- tetragonal Ba4AmO5 in I4: r2SCAN meta-GGA modulus of the Am atomic spin moment with SO coupling 5.44 Bohr magnetons
- K2Na2Gd4Nb2O13 in C2/c: r2SCAN meta-GGA asymptotic Curie temperature -12 K